Calculated properties

Calculations on Tl₂IF in Pnma, #62 with r²SCAN+rVV10 yield an E_above_hull of 2 meV per atom, a cohesive energy of the solid of 3.07 eV atom⁻¹, a mass density of 7.82 g cm⁻³ and a SOC-corrected formation energy of -1.218 eV atom⁻¹.